When MoO2Cl2 adsorbed on a full inhibitor layer of methanesulfonic acid (bound by MeSO3H + OH* → CH3SO3* + H2O; 3.4 per nm²), less one molecule per cell, on amorphous SiO$_2$ surface bearing 4.1 OH groups per nm² (simulation cell cross-section 1.45 nm²) is calculated with transition-state theory on optB88-vdW//r2SCAN+rVV10 (remark: not checked against measurements; one patch of a glass that a learned potential made; the slab has a lower form; with estimated vibrations), the E$_a$(molecular desorption, 400 °C) in the Arrhenius rate law is 0.69 eV, the log10(k$_{des}$/s⁻¹) for molecular desorption at 250 °C is 9.8, the log10(k$_{des}$/s⁻¹) for molecular desorption at 400 °C is 11.3 and the log10(k$_{des}$/s⁻¹) for molecular desorption at 550 °C is 12.2. When MoCl5 adsorbed on a full inhibitor layer of butyl(dimethylamino)dimethylsilane (bound by SiMe2(nBu)(NMe2) → SiC8H20N* + ½ H2; 2.0 per nm²), less one molecule per cell, on bare W(110) (1.48 nm² cell) is calculated with transition-state theory on optB88-vdW//r2SCAN+rVV10 (remark: not checked against measurements; its electronic state is in doubt; with estimated vibrations), the E$_a$(molecular desorption, 400 °C) in the Arrhenius rate law is 6.13 eV, the log10(k$_{des}$/s⁻¹) for molecular desorption at 250 °C is -40.4, the log10(k$_{des}$/s⁻¹) for molecular desorption at 400 °C is -27.2 and the log10(k$_{des}$/s⁻¹) for molecular desorption at 550 °C is -18.9. We ran transition-state theory on r2SCAN+rVV10 on methanesulfonic acid adsorbed on amorphous Al$_2$O$_3$ surface bearing 7.2 OH groups per nm² (simulation cell cross-section 1.11 nm²) (remark: not checked against measurements; one patch of a glass that a learned potential made; the slab has a lower form) and found that its E$_a$(molecular desorption, 250 °C) in the Arrhenius rate law is 1.43 eV, its log10 of the pre-exponential factor for molecular desorption in s⁻¹ at 250 °C is 18.5, its log10(k$_{des}$/s⁻¹) for molecular desorption at 150 °C is 1.4, its log10(k$_{des}$/s⁻¹) for molecular desorption at 250 °C is 4.7, its log10(k$_{des}$/s⁻¹) for molecular desorption at 350 °C is 6.9 and its log10(k$_{des}$/s⁻¹) for molecular desorption at 450 °C is 8.5. When H2 adsorbed on Ru(0001)-(2×2)-O (0.25 ML, hcp sites) (simulation cell cross-section 1.01 nm²) is calculated with transition-state theory on r2SCAN+rVV10 (remark: not checked against measurements), the E$_a$(molecular desorption, 250 °C) in the Arrhenius rate law is 0.63 eV, the log10 of the pre-exponential factor for molecular desorption in s⁻¹ at 250 °C is 14.8, the log10(k$_{des}$/s⁻¹) for molecular desorption at 150 °C is 7.3, the log10(k$_{des}$/s⁻¹) for molecular desorption at 250 °C is 8.7, the log10(k$_{des}$/s⁻¹) for molecular desorption at 350 °C is 9.7 and the log10(k$_{des}$/s⁻¹) for molecular desorption at 450 °C is 10.4. When bis(acetylacetonato)dioxomolybdenum adsorbed on a full inhibitor layer of acetic acid (bound by AcOH + NH2* → C2H3O2* + NH3; 4.3 per nm²) on amorphous Si$_3$N$_4$ surface with 4.3 NH$_2$ nm⁻² and 4.3 NH nm⁻² (simulation cell cross-section 1.16 nm²) is calculated with transition-state theory on rev-vdW-DF2//r2SCAN+rVV10 (remark: not checked against measurements; one patch of a glass that a learned potential made; the slab has a lower form; with estimated vibrations), the E$_a$(molecular desorption, 250 °C) in the Arrhenius rate law is 0.76 eV, the log10(k$_{des}$/s⁻¹) for molecular desorption at 150 °C is 9.5, the log10(k$_{des}$/s⁻¹) for molecular desorption at 250 °C is 11.3 and the log10(k$_{des}$/s⁻¹) for molecular desorption at 350 °C is 12.4. When (cyclopentadienyl)tris(dimethylamido)hafnium adsorbed on a full inhibitor layer of pyrrole (bound by pyrrole + OH* → C4H4N* + H2O; 3.3 per nm²), less one molecule per cell, on amorphous HfO$_2$ surface bearing 6.7 OH groups per nm² (simulation cell cross-section 1.19 nm²) is calculated with transition-state theory on r2SCAN+rVV10 (remark: not checked against measurements; one patch of a glass that a learned potential made; with estimated vibrations), the E$_a$(molecular desorption, 250 °C) in the Arrhenius rate law is 1.27 eV, the log10 of the pre-exponential factor for molecular desorption in s⁻¹ at 250 °C is 19.1, the log10(k$_{des}$/s⁻¹) for molecular desorption at 150 °C is 3.9, the log10(k$_{des}$/s⁻¹) for molecular desorption at 250 °C is 6.9 and the log10(k$_{des}$/s⁻¹) for molecular desorption at 350 °C is 8.8. We ran transition-state theory on optB88-vdW//r2SCAN+rVV10 on tetrakis(dimethylamido)molybdenum adsorbed on a full inhibitor layer of (dimethylamino)trimethylsilane (bound by SiMe3(NMe2) → SiC5H14N* + ½ H2; 2.0 per nm²), less one molecule per cell, on clean (110) surface of molybdenum (simulation cell cross-section 1.54 nm²) (remark: not checked against measurements; with estimated vibrations) and found that its E$_a$(molecular desorption, 250 °C) in the Arrhenius rate law is 2.82 eV, its log10(k$_{des}$/s⁻¹) for molecular desorption at 150 °C is -11.3, its log10(k$_{des}$/s⁻¹) for molecular desorption at 250 °C is -4.9 and its log10(k$_{des}$/s⁻¹) for molecular desorption at 350 °C is -0.5.